Crystal	Space group	System	Method	Result
iridium platinum silicide (IrPtSi2)	P21/m, no. 11	+0.75% biaxial strain in the (100) plane	GGA-PBEsol	longest Ir–neighbour distance in the first coordination sphere 3.021 angstrom; strain along the (100) plane normal -0.434 %
Ru3Ir5 intermetallic	Amm2, no. 38	-1.2% biaxial strain in the (001) plane	r²SCAN	longest Ir–neighbour distance in the first coordination sphere 2.751 angstrom; strain along the (001) plane normal 0.890 %